Within HSE06 ΔSCF on r2SCAN geometries, the aluminum–vacancy complex (Al_Zn–V_S) in sphalerite (zinc sulfide) (charge -1, atom: S with 1 Al at 2.32 Å and 3 Zn at 2.33 to 2.38 Å, 2.3 Å from the defect) (remark: such values missed their lab check, which had only other elements) is found to have a core-level S 2p binding-energy shift (relative to the perfect crystal) of -0.25 eV.
Within HSE06 ΔSCF on r2SCAN geometries, substitutional sulfur on the oxygen site (S_O) in β-gallium oxide (charge +4, on the O site with 3 Ga at 1.84 to 1.94 Å, atom: S with 2 O at 1.58 to 1.59 Å and 2 Ga at 2.39 to 2.40 Å, part of the defect) (remark: such values missed their lab check, which had only other elements; metastable, as the same atoms form a lower defect) is found to have a core-level S 2p binding-energy shift (relative to S on O's site at charge 0) of 6.34 eV.
Within r2SCAN ΔSCF, the vacancy–hydrogen complex (V_Mo–H_i) in 2H-molybdenum disulfide (2H polytype, at the measured lattice, charge -3, atom: S with 1 H at 1.36 Å and 2 Mo at 2.43 Å, 1.4 Å from the defect) (remark: such values missed their lab check, which had only other elements; an unsure alignment) is found to have a core-level S 2p binding-energy shift (relative to the perfect crystal) of -0.47 eV and an initial-state part of the S 2p shift (relative to the perfect crystal) of -0.78 eV.
Within PBEsol ΔSCF on r2SCAN geometries, the aluminum–sulfur complex (Al_Hf–S_O) in baddeleyite-type hafnium oxide (charge -1, on the O site with 4 Hf at 2.14 to 2.25 Å, atom: S with 1 Al at 2.24 Å, 3 Hf at 2.48 to 2.54 Å and 5 O at 2.72 to 2.85 Å, part of the defect) (remark: such values missed their lab check, which had only other elements) is found to have a core-level S 2p binding-energy shift (relative to S on O's site at charge 0) of 0.11 eV.